DFT results

Calculations on Zr on the Cu site at the (101)[010] symmetric tilt grain boundary in θ-CuAl2 (one impurity atom per 0.92 nm²) with PBEsol (remark: not checked against measurements; a lower structure of the clean boundary exists; a lower, rearranged form isn't counted; may depend strongly on the coverage) yield an impurity segregation energy at the most favourable site with respect to a substitutional lattice site in bulk CuAl2 (negative = exothermic) of -0.99 eV.